Simulation summary

r2SCAN gives fcc Ir asymmetric Σ75 grain boundary (3 -4 0)/(2 -11 10) (52.2°) with interstitial C (site ranked 113 of 160 from the most stable by a learned potential, 0.9 solute atoms per nm²) (remark: not checked against measurements) a segregation energy from its most stable site in bulk Ir (negative if bound) of -0.48 eV.